Simulation summary

monoclinic Ga2AlAsSb2 (#6), neutral aluminum monovacancy (next to 1 As and 3 Sb), 24-atom cell
functional: GGA-PBEsol
theoretical occupied-unoccupied gap: 0.000 eV

Y5ScSb6 (C2/m), neutral Sb interstitial, 36-atom cell
functional: GGA-PBEsol
DOS within ~0.4 eV of E_F: 0.240 states/eV per atom

tetragonal AgNi5Se8 (#119)
functional: r²SCAN
a-axis length: 7.168 Å
c: 10.14 Å

cubic Fr2TlAlF6(110) surface (#225), 12.9 Å film
functional: HISS
remark: doubtful: it includes the strain energy of another functional's geometry
surface formation energy: 0.2 J m-2